We ran r2SCAN+D3(BJ) on TiW2O8 (space group P-3m1) and found that its formation energy is -2.51 eV per atom.

When CdTaNi2 (space group P4/mmm) is calculated with SevenNet-l3i5 (machine-learned potential), the formation energy is -0.12 eV per atom.

We ran WC on Sc3CoIn (space group P63/mmc) (remark: doubtful: it includes the strain energy of another functional's geometry) and found that its formation energy is -0.37 eV per atom.

We ran r²SCAN on ScV2B6 (space group P6/mmm) and found that its formation energy is -0.84 eV per atom.

When Sc2AsSe (space group Pmmn) is calculated with PET-MAD-S 1.6 (machine-learned potential), the formation energy is -1.75 eV per atom.

When PdSnSe4 (space group C2/m) (starting from the P-1 structure) is calculated with rVV10, the formation energy is -0.29 eV per atom.

When Hf2PbC (space group P63/mmc) is calculated with GGA-PBEsol, the formation energy is -0.71 eV per atom.

When ScInSeTe2 (space group R-3m) is calculated with rev-vdW-DF2, the formation energy is -0.81 eV per atom.

We ran HSE on Cu2GeS3 (space group Imm2) (remark: doubtful: it includes the strain energy of another functional's geometry) and found that its formation energy is -0.40 eV per atom. As measured, Cu2GeS3 (Cc) has a formation enthalpy of -213.7 kJ/mol (298 K, EMF).

When Cs4RbAuO2S (space group P4/mmm) is calculated with r²SCAN, the formation energy is -1.15 eV per atom.

We ran r²SCAN on PdCuGa2 (space group P4/mmm) and found that its formation energy is -0.29 eV per atom.

When ZrNbNi2Si4 (space group P4mm) is calculated with r²SCAN, the formation energy is -0.62 eV per atom.